Computed values

compound  space group  case  theory  remark  result
a-SiO2 (4.1 OH/nm²)  -  Si atom (in C4H11O3Si; bonded to 3 O, and to O of the surface) of the adsorbed product of the step O-Si(OEt)3* + H2O → O-Si(OH)(OEt)2* + EtOH (earlier: Si(OEt)4 binds at O-H and loses OEt as EtOH), surface coverage 0.69 nm⁻²  HSE06 ΔSCF on r2SCAN+rVV10 geometries  not checked against measurements; one small patch, and a learned potential made the glass; the surface is metastable, as it has a lower form; the product may have lower forms  core-level Si 2p3/2 binding-energy shift (relative to Si bonded to 4 O in gaseous Si(OEt)4) 0.66 eV
clean Cu(111) vs. methylated amorphous SiO2 as a proxy for SiOCH, with Si-CH3 and OH densities of 2.8 and 1.4 nm⁻²  -  initial uptake of AlCl3 after the inhibitor (dimethylamino)trimethylsilane (100 Pa; a layer with a one-molecule gap in each cell wherever it stays, which leaves SiOCH with none), precursor partial pressure 10 Pa  transition-state theory on rev-vdW-DF2//r2SCAN+rVV10 (no better than guessing on published processes)  this method missed its lab check on sticking probabilities; first steps on ideal surfaces, not a film's selectivity; one patch of a glass that a learned potential made; the limits are for a further step that takes 1 s or no time; the slab may have a lower form; this approach missed its lab check on selectivity; uptake on Cu(111) may be too high  lower limit of log_10[R_uptake(Cu(111))/R_uptake(SiOCH)] at 150 °C -3.7; lower limit of log_10[R_uptake(Cu(111))/R_uptake(SiOCH)] at 250 °C -6.0; lower limit of log_10[R_uptake(Cu(111))/R_uptake(SiOCH)] at 350 °C -7.4; upper bound on log10 of the uptake-rate ratio, Cu(111) to SiOCH, at 150 °C 0.0; upper bound on log10 of the uptake-rate ratio, Cu(111) to SiOCH, at 250 °C 0.0; upper bound on log10 of the uptake-rate ratio, Cu(111) to SiOCH, at 350 °C 0.2
H-adsorbed monolayer MoS2 at a coverage of 2.9 H nm⁻²  -  reaction H(g) → H(surface), A = 1.40 nm² per surface cell  HSE06//r2SCAN+rVV10  not checked against measurements  ΔE_r averaged over coverage from 0 to this value -0.69 eV
gaseous Ni(CO)3(SMe2)  -  name: tricarbonyl(dimethyl sulfide)nickel  ωB97M-V//ωB97X-D3(BJ)  -  cation relaxation energy (E_relaxed − E_neutral geometry) -0.56 eV
NiAs-type NbS  P63/mmc  r2SCAN structure  DFT (PBEsol)  the lattice has imaginary phonons at 295 K in one or more functionals  ballistic conductance per unit area across the (0001) plane 0.940 ×10¹⁵ S/m²; ballistic conductance per unit area across the (10-10) plane 0.956 ×10¹⁵ S/m²; ballistic conductance per unit area across the (11-20) plane 0.949 ×10¹⁵ S/m²; ballistic conductance per unit area across the (10-11) plane 0.956 ×10¹⁵ S/m²
HfSiO4  I41/amd  B on Si's site, charge 0, spin 1/2, about Cs symmetry, nucleus: Hf with 8 O at 2.12 to 2.31 Å, 4.42 Å from the atom with the most spin  DD-PBE0 on HSE06 geometries  the isotropic part lacks core polarization  isotropic hyperfine coupling constant of ¹⁷⁷Hf -1.91 MHz; ¹⁷⁷Hf anisotropic hyperfine parameter b (A∥ = a + 2b) -0.06 MHz
interstitial H near the interface of SiO2 with the polar 4H-SiC faces, (0001) and (000-1)  -  7.0 Å into the 4H-SiC from interface 2, the C face, (000-1), of 4H-SiC against SiO2, bonded to 1 C + 1 Si at charge +1, bonded to 4 Si at charge -1  HISS  one site in one model; the same calculation in HSE06 missed its lab check  effective U for charge state 0 -1.55 eV
fluorine-doped silicate glass (SiOF) with 7 at% F (Si36F8O68 supercell)  -  one N2 molecule, most favorable site in one cell, center to nearest glass atom 3.11 Å before insertion, shortest contact after insertion 3.07 Å for N–F, no thermal motion  r2SCAN+rVV10  the glass is a bond-switching model  net AIM charge on the molecule -0.01 e; bond length of the molecule 1.113 Å; maximum host-atom displacement 0.04 Å; distortion energy of the glass matrix 0.00 eV
Mg-substituted polar orthorhombic HfO2 with Mg on 3.12% of cation sites and 1.56% of the O sites vacant to compensate it  -  Hf31MgO63 SQS (one configuration), (111) film strained biaxially by +1%, collective polarization reversal with role reversal of polar and spacer layers  r2SCAN+rVV10  this method missed its lab check; another path to the same state is lower; real films switch at far lower fields  E_c (intrinsic, max. path slope, forward) 15.3 MV/cm; intrinsic coercive field from the maximum slope of the switching path, backward 13.1 MV/cm
gas-phase dissociation Si(OMe)2(OtBu)⁻ → Si(OMe)2 + OtBu⁻  -  -  ωB97M-V//ωB97X-D3(BJ)  not checked against measurements  0 K dissociation energy 2.44 eV
binding of HF to [MoO2F4]²⁻ in water to give [MoOF5(OH)]²⁻  -  -  ωB97M-V/SMD//B3LYP-D4 with no outer waters  not checked against measurements, and ωB97M-V/SMD's mean absolute error on binding constants is 8.1 log units  log K at 25 °C -12.1; standard reaction Gibbs energy at 25 °C 69.0 kJ mol⁻¹
β-Si3N4  P63/m  vacancy of Si next to interstitial O, charge +3, spin 1/2, about C1 symmetry, nucleus: Si with 4 N at 1.72 to 1.83 Å, 2.74 Å from the atom with the most spin  HSE06 hybrid DFT  the isotropic part lacks core polarization  isotropic part of the ²⁹Si hyperfine tensor -19.5 MHz; ²⁹Si anisotropic hyperfine parameter b (with A∥ = a + 2b) -2.78 MHz
gas-phase dissociation LaCl3(NHMe2)⁻ → LaCl3⁻ + HNMe2  -  -  ωB97M-V//ωB97X-D3(BJ)  not checked against measurements  0 K dissociation energy 0.63 eV
breaking of the Si-Si bond by HF2⁻ in aqueous solution (silicon below its native oxide modeled as the cluster Si(OSiH3)3-SiH3)  -  plus 3 explicit H2O, etchant conc. 1 M, proceeding associatively  r2SCAN-D4/SMD//B3LYP-D4  this method missed its lab check; the change with temperature is unreliable; B3LYP-D4 and ωB97M-V disagree, so the saddle may be misplaced  log₁₀(k_TST/s⁻¹) per bond (80 °C, [etchant] = 1 M) -0.2
splitting of the Si–N linkage of Si(NHSiH3)(OSiH3)(OH)-NHSiH3 (a molecular model of silicon oxynitride) by the F⁻ anion in aqueous media  -  plus 3 explicit H2O, etchant conc. 1 M, proceeding associatively  ωB97M-V/C-PCM//B3LYP-D4  this method missed its lab check; the change with temperature is unreliable; ωB97M-V's Si-N barriers are far below those from measured etch rates  log₁₀(k_TST/s⁻¹) per bond (80 °C, [etchant] = 1 M) 1.6
bare CoSi2(111), ending in a Si-Co-Si trilayer  -  surface Si atom (bonded to 3 Co and 3 Si, and to Co of the adsorbate; 0.1 Å above the adsorbate-free surface's top heavy atom) beside reacted Co2(CO)8 (split into 2 × C4CoO4 (on Co and Si)), coverage 0.91 per nm²  r2SCAN+rVV10  other products may be lower  min. Si-Co bond distance 2.24 Å; maximum Si–Co bond length 2.31 Å; lower end of the Si–Si bond-length range 2.57 Å; largest bonded Si–Si distance 2.62 Å; r(Si_surf–Co_ads) 2.46 Å
dissociative electron attachment to gas-phase Au(PH3) giving Au⁻ + PH3  -  -  r2SCAN-D4//ωB97X-D3(BJ)  not checked against measurements  reaction threshold energy from thermochemistry at 0 K -1.09 eV
gas-phase dissociative electron attachment e⁻ + Si(NEtMe)(OMe)2 → Si(OMe)2 + NEtMe⁻  -  -  PBE0-D3(BJ)//ωB97X-D3(BJ)  not checked against measurements  reaction threshold energy from thermochemistry at 0 K 1.45 eV
diamond cubic Si  Fd-3m  Ga on Si's site next to interstitial F, charge 0, atom: F with 1 Si at 1.66 Å and 1 Ga at 1.99 Å, part of the defect  HSE06 ΔSCF on r2SCAN geometries  such values missed their lab check, which had only other elements; one k-point can split like atoms by about 0.3 eV  F 1s core-level shift with respect to the fluorine interstitial in the +1 charge state -1.53 eV
first intermediate in the aqueous cleavage of the Si-N bond of Si(NH2)3-N(SiH3)2 (a cluster model of silicon nitride) by water (helped by ethylenediamine)  -  3 further explicit waters, etchant at 1 mol/L, associative path; at this point: adduct  ωB97M-V/SMD//B3LYP-D4  -  Wiberg bond index (WBI) for the Si-N bond to the departing group 0.64; net atomic charge of the silicon centre from intrinsic atomic orbitals 1.69 e; IAO-derived partial atomic charge on the N being displaced -1.32 e; Wiberg bond index of the newly formed Si–O bond 0.47
amorphous SiN:H containing 20 at.% hydrogen (modeled as Si44N62H26)  -  reaction Si-H + H2O → Si-OH + H2 of one molecule with one Si-H bond, via the lowest-energy TS located among the bonds studied  PBE0-D3(BJ) on r2SCAN+rVV10 geometries  barely checked against measurements; the glass is a bond-switching model; probably about 0.2 eV too low, to judge by coupled cluster on molecules  transition-state energy above the molecule's lowest state beside the bond 0.57 eV
wurtzite Al0.67Sc0.33N with Ga on 25% of the cation sites  -  stress-free, one quasi-random Al20Sc16Ga12N48 cell, uniform polarization reversal through the layered hexagonal structure  HSE06 on r2SCAN+rVV10 geometries  -  computed bandgap (at the transition state) 2.9 eV
wurtzite AlN alloyed with Ca and Zr at 16.7% and 16.7% of the cation sites, respectively  -  (0001) film, ε_xx = ε_yy = +1%, single SQS cell (Al32Ca8Zr8N48), single ferroelectric domain  r2SCAN meta-GGA  not checked against measurements  33 component of the piezoelectric stress tensor e 1.88 C m⁻²; 31 component of the piezoelectric stress tensor e -0.64 C m⁻²; 15 component of the piezoelectric stress tensor e -0.24 C m⁻²; e31,f -1.65 C m⁻²
C2H6 on the clean bixbyite In2O3(111) surface  -  adsorbed as the whole molecule, 0.56 per square nanometre  r2SCAN+rVV10  -  E_def(surface) 0.00 eV; ΔE_def of the adsorbate 0.01 eV; adsorbate-slab interaction energy, excluding deformation energies -0.45 eV; nonlocal correlation contribution to the adsorption energy (dispersion) -0.22 eV